Calculated properties

L12 NiFe3; DFT (PBE) (remark: doubtful: it includes the strain energy of another functional's geometry); enthalpy of formation 0.10 eV per atom
Zr2HfN3 (P-3m1), neutral N_i defect, periodic cell with 24 atoms; DFT (PBEsol); density of electronic states g(E) within roughly 0.4 eV on either side of the Fermi level 0.263 states/eV per atom